DFT results

At the DD-RSH-CAM level, Ge on C's site in 3C-SiC (F-43m) (remark: a charge may not be stable) shows a (+2/+1) level relative to the valence band maximum of 0.19 eV and a (+2/+1) level's depth below the conduction band minimum of 2.26 eV.
According to G0W0 from r²SCAN + r²SCAN+rVV10 relaxation energies, a silicon atom occupying a sulfur lattice site in 2H-tungsten(IV) sulfide (P6<sub>3</sub>/mmc, #194) (remark: not converged with the cell's size; not checked against measurements) has a (-1/-2) level relative to the valence band maximum of 1.32 eV.